At the DFT-PBEsol level, GeSiO4 (Pc) shows an enthalpy of formation of -2.24 eV/atom.
According to PET-OMat-S (machine-learned potential), TaGe2 (P6222) has an enthalpy of formation of -0.23 eV/atom.
According to DFT-PBEsol, Sn$_2$STe (Cm) has an enthalpy of formation of -0.36 eV/atom.
According to DFT (LDA), a two-dimensional crystal of Ga$_3$Se$_2$S has an enthalpy of formation of -0.60 eV/atom.
According to LAK, Co$_4$HfZrGe$_4$ (Cmmm) (remark: doubtful: it includes the strain energy of another functional's geometry) has an enthalpy of formation of -0.21 eV/atom.
According to r2SCAN+D4, P$_2$SeS$_2$ (Cm) has an enthalpy of formation of -0.04 eV/atom.
According to DFT-PBE, Na$_5$InSe$_2$S$_2$ (P2$_1$) (remark: doubtful: it includes the strain energy of another functional's geometry) has an enthalpy of formation of -1.01 eV/atom.
According to optB88-vdW, MoRuN$_2$ (P6$_3$/mmc) (remark: doubtful: it includes the strain energy of another functional's geometry) has an enthalpy of formation of -0.13 eV/atom.
According to RPBE, Zr$_3$Ge$_3$N$_8$ (R$\bar{3}$m) (remark: doubtful: it includes the strain energy of another functional's geometry) has an enthalpy of formation of -0.52 eV/atom.
According to PBE+D3(BJ), a two-dimensional crystal of NbSe$_2$ (niobium diselenide) (P6$_3$/mmc) (1 layer) has an enthalpy of formation of -0.73 eV/atom.
At the DFT-PBE level, Ni$_3$Ga$_4$ (C2/m) (remark: doubtful: it includes the strain energy of another functional's geometry) shows an enthalpy of formation of -0.27 eV/atom.
At the rVV10 level, PtMo$_3$Se$_8$ (Pmm2) shows an enthalpy of formation of -0.37 eV/atom.
At the DFT-PBE level, luzonite AlGa$_3$As$_4$ shows an enthalpy of formation of -0.38 eV/atom.
As measured, AuBr (phase not stated) has a formation enthalpy of -3.3 kcal/mol. According to SevenNet-0 (machine-learned potential), I-gold(I) bromide has an enthalpy of formation of -0.21 eV/atom.
At the DFT (LDA) level, YZnAsO (P4/nmm) (remark: doubtful: it includes the strain energy of another functional's geometry) shows an enthalpy of formation of -2.02 eV/atom.
At the PET-OMAD-S (machine-learned potential) level, HfZrSi4 (Amm2) shows an enthalpy of formation of -0.72 eV/atom.
According to DFT-r2SCAN, KRbZrF$_6$ (P$\bar{3}$m1) has an enthalpy of formation of -3.68 eV/atom.
According to PET-OMAD-S (machine-learned potential), Li$_2$CuVS$_4$ (P$\bar{4}$2m) has an enthalpy of formation of -0.95 eV/atom.
According to DFT-PBE, clinobisvanite (BVO) (remark: doubtful) has an enthalpy of formation of -1.75 eV/atom.
According to DFT-r2SCAN, Y$_3$Ni$_2$PdAl$_3$ (P$\bar{6}$) has an enthalpy of formation of -0.73 eV/atom.
At the DFT-PBE level, Co2RuNi2Si10 (Imm2) shows an enthalpy of formation of -0.40 eV/atom.
At the PET-OMat-S (machine-learned potential) level, CoAu (P4/mmm) shows an enthalpy of formation of 0.25 eV/atom.
At the LAK level, a two-dimensional crystal of MoW$_2$Te$_6$ (remark: doubtful: it includes the strain energy of another functional's geometry) shows an enthalpy of formation of 0.00 eV/atom.
At the DFT-PBE level, a two-dimensional crystal of PbSnO$_2$ (P2$_1$/m) (1 layer) (remark: doubtful: it includes the strain energy of another functional's geometry) shows an enthalpy of formation of -1.05 eV/atom.